DFT results

formula; symmetry; system; functional; remark; result; expt.
Ge2SnSiO8; Pm; -; MACE-MPA-0+D3(BJ) (machine-learned potential); -; volume per atom 10 Å3/atom; -
CsTlClI; P4mm; (110) surface, 13.7 Å film; DFT (r2SCAN); doubtful: it includes the strain energy of another functional's geometry; E_surf 0.1 J m-2; -
CuI; P3m1; sheet, 1 layer; PBEsol+D3(BJ); -; E_vac − E_VBM 4.7 eV; CuI (F-43m): ionisation energy 6 eV (photoemission threshold)
Cu3Au-type MnNi3 (1 1 1) surface; -; 6.1 Å thick film; DFT (PBEsol); -; "average nearest-neighbor distance 2.451 angstrom; height difference between the highest and lowest nuclei in the film 4.155 angstrom; shortest interatomic distance d_min 2.445 angstrom"; -